DFT results

## calcium subnitride (R-3m, no. 166), (11-20)-oriented surface, 7.1 Å slab
DFT (r2SCAN) results
mean distance to the nearest neighbour: 2.239 Å
distance between the film's outermost nuclei: 5.404 Å
shortest distance between two atoms: 2.190 Å

## ordered PbS0.5Te0.5 (P3m1, no. 156), (11-20)-oriented surface, 8.6 Å slab
DFT (PBEsol) results
mean distance to the nearest neighbour: 2.833 Å
distance between the film's outermost nuclei: 6.712 Å
shortest distance between two atoms: 2.732 Å

## B2ScTa (Pmn21, no. 31), (100)-oriented surface, 7.8 Å slab
DFT (PBEsol) results
mean distance to the nearest neighbour: 2.063 Å
distance between the film's outermost nuclei: 6.684 Å
shortest distance between two atoms: 1.739 Å

## GaS (R-3m), sheet, 4 layers
PBE+D3(BJ) results
mean distance to the nearest neighbour: 2.358 Å
height between the outermost atoms: 27.73 Å
mean spacing of the layers: 7.695 Å

## lutetium nickel borocarbide (I4/mmm, no. 139), (100)-oriented surface, 5.2 Å slab
DFT (PBE) results
mean distance to the nearest neighbour: 1.827 Å
distance between the film's outermost nuclei: 3.652 Å
shortest distance between two atoms: 1.448 Å

## ZnS, (110) film, about 10 Å thick, with O for the outermost S
DFT (PBEsol) results
mean distance to the nearest neighbour: 2.115 Å
height between the outermost atoms: 6.628 Å
distance from a replaced site to the nearest atom of the rest of the film: 1.955 Å

## AlGaLi2O4 (C2/m, no. 12), (010)-oriented surface, 5.8 Å slab
DFT (PBE) results
mean distance to the nearest neighbour: 1.866 Å
distance between the film's outermost nuclei: 4.803 Å
shortest distance between two atoms: 1.760 Å

## NiAs-type NiBi (P63/mmc), (11-20) surface, 8.2 Å film
DFT (r2SCAN) results
mean distance to the nearest neighbour: 2.599 Å
distance between the film's outermost nuclei: 6.247 Å
shortest distance between two atoms: 2.567 Å

## Si4VW (C2/m, no. 12), (110)-oriented surface, 8.9 Å slab
DFT (PBE) results
mean distance to the nearest neighbour: 2.529 Å
distance between the film's outermost nuclei: 7.677 Å
shortest distance between two atoms: 2.480 Å

## orthorhombic barium cerium oxide (Pnma, no. 62), (001)-oriented surface, 9.3 Å slab
DFT (r2SCAN) results
mean distance to the nearest neighbour: 2.273 Å
distance between the film's outermost nuclei: 8.088 Å
shortest distance between two atoms: 2.027 Å

## FeNi3 (Pmmn, no. 59), (100)-oriented surface, 4.0 Å slab
DFT (PBEsol) results
mean distance to the nearest neighbour: 2.390 Å
distance between the film's outermost nuclei: 1.948 Å
shortest distance between two atoms: 2.385 Å

## Sn3Se2Te (Immm), (100) surface, 4.4 Å film
DFT (r2SCAN) results
mean distance to the nearest neighbour: 2.791 Å
distance between the film's outermost nuclei: 2.169 Å
shortest distance between two atoms: 2.742 Å